Simulation summary

When Sr2CoTaO6 (No. 225) is calculated with r2SCAN+U, the mode-averaged phonon linewidth normalized by frequency at 300 K in r2SCAN with a Hubbard U correction is 1.9 %, the relative weight of four-phonon processes in the scattering of heat-conducting phonons at 300 K (r2SCAN+U Boltzmann transport) is 18 %, the phonon thermal conductivity κ_ph in the direction where it is highest, from the Boltzmann equation with r2SCAN+U at 300 K is 7.47 W m⁻¹ K⁻¹, the MFP above which phonons contribute half of κ_L at 300 K from the Boltzmann transport equation with r²SCAN+U is 6.4 nm and the directionally averaged isotopically pure lattice thermal conductivity κ_lat at 300 K from the Boltzmann transport equation with r²SCAN+U is 7.49 W m⁻¹ K⁻¹.